Computed values

formula; system; method; remark; result
anatase cell of 16 TiO2 units with 1 Al and 1 P occupying Ti positions; lowest in energy of the arrangements tried, cell shape and volume relaxed, space group P1; r²SCAN+rVV10; not checked against measurements; "effective coordination number of Al 4.9; largest displacement of Al from its ideal site 0.39 Å; mean bond length of P 1.549 Å; shortest bond of P 1.522 Å; effective coordination number of P 4; largest displacement of P from its ideal site 0.49 Å"
vacancy-compensated antipolar Pbca-HfO2 (12.5 cation% Al, 6.25 cation% Ge, 3.12% of O sites vacant); zero stress, one Hf26Al4Ge2O62 special quasirandom structure (SQS); r²SCAN+rVV10; -; "effective coordination number of Al 5.2; mean bond length of Al 1.922 Å; effective coordination number of Hf 6.5; mean bond length of Hf 2.118 Å; effective coordination number of Ge 5.0; mean bond length of Ge 1.829 Å"
wurtzite AlN with Mg on 8.33% of the cation sites and Ti on 8.33% of the cation sites; (0001) film at +3% biaxial strain, one quasi-random Al40Mg4Ti4N48 cell; r²SCAN+rVV10; -; "effective coordination number of Al 4.0; mean bond length of Al 1.916 Å; effective coordination number of Mg 4.0; mean bond length of Mg 2.080 Å; effective coordination number of Ti 3.9; mean bond length of Ti 1.948 Å"
zinc-blende-type AlN alloyed with Ca and V at cation fractions of 25% and 12.5%, respectively; zero stress, one Al30Ca12V6N48 special quasirandom structure (SQS); r²SCAN+rVV10; -; "effective coordination number of Al 3.8; mean bond length of Al 1.900 Å; effective coordination number of V 3.6; mean bond length of V 1.814 Å; effective coordination number of Ca 3.9; mean bond length of Ca 2.286 Å"
Gd-substituted wurtzite Al0.83Sc0.17N (12.5% cation-site substitution); zero stress, one Al34Sc8Gd6N48 special quasirandom structure (SQS); r²SCAN+rVV10; -; "effective coordination number of Al 3.9; mean bond length of Al 1.912 Å; effective coordination number of Gd 4.1; mean bond length of Gd 2.236 Å; effective coordination number of Sc 3.9; mean bond length of Sc 2.081 Å"
zb-Ga0.75Sc0.25N:Al with Al on 33.3% of cation sites; zero stress, one Ga20Al16Sc12N48 special quasirandom structure (SQS); r²SCAN+rVV10; -; "effective coordination number of Al 4.0; mean bond length of Al 1.904 Å; effective coordination number of Sc 4.0; mean bond length of Sc 2.068 Å; effective coordination number of Ga 4.0; mean bond length of Ga 1.960 Å"
zinc-blende-type AlN alloyed with Mg and Ta at cation fractions of 16.7% and 8.33%, respectively; zero stress, one Al36Mg8Ta4N48 special quasirandom structure (SQS); r²SCAN+rVV10; -; "effective coordination number of Al 3.9; mean bond length of Al 1.895 Å; effective coordination number of Ta 3.9; mean bond length of Ta 1.939 Å; effective coordination number of Mg 3.8; mean bond length of Mg 2.046 Å"
zinc blende Al0.67Sc0.33N with Gd on 12.5% of the cation sites; stress-free, one quasi-random Al26Sc16Gd6N48 cell; r²SCAN+rVV10; -; "effective coordination number of Al 4.0; mean bond length of Al 1.923 Å; effective coordination number of Sc 4.0; mean bond length of Sc 2.086 Å; effective coordination number of Gd 4.0; mean bond length of Gd 2.246 Å"
Mg-doped Al0.75Sc0.25N in the planar-constrained layered hexagonal phase (12.5% cation substitution, compensating vacancies at 4.17% of N sites); zero stress, one Al30Sc12Mg6N46 special quasirandom structure (SQS); r²SCAN+rVV10; -; "effective coordination number of Al 4.4; mean bond length of Al 1.961 Å; effective coordination number of Mg 4.2; mean bond length of Mg 2.060 Å; effective coordination number of Sc 4.6; mean bond length of Sc 2.106 Å"
HfO2:Al (Pca2₁, 6.25% cation-site substitution, 1.56% of O sites vacant for charge balance); (001) film, in-plane biaxial strain -1%, a single quasi-random Hf30Al2O63 configuration; r²SCAN+rVV10; -; "effective coordination number of Al 5.2; mean bond length of Al 1.912 Å; effective coordination number of Hf 6.6; mean bond length of Hf 2.118 Å; effective coordination number of O 3.3; mean bond length of O 2.102 Å"
Sc-substituted wurtzite AlN (33.3% cation-site substitution); (0001) film, in-plane biaxial strain -1%, a single quasi-random Al32Sc16N48 configuration; r²SCAN+rVV10; -; "effective coordination number of Al 4.0; mean bond length of Al 1.900 Å; effective coordination number of Sc 4.0; mean bond length of Sc 2.065 Å; effective coordination number of N 3.8; mean bond length of N 1.938 Å"
rock salt AlN with Mg on 4.17% of the cation sites and O on 4.17% of the anion sites; stress-free, one quasi-random Al46Mg2N46O2 cell; r²SCAN+rVV10; -; "effective coordination number of Al 6.0; mean bond length of Al 2.017 Å; effective coordination number of Mg 6.0; mean bond length of Mg 2.090 Å; effective coordination number of O 5.9; mean bond length of O 2.072 Å"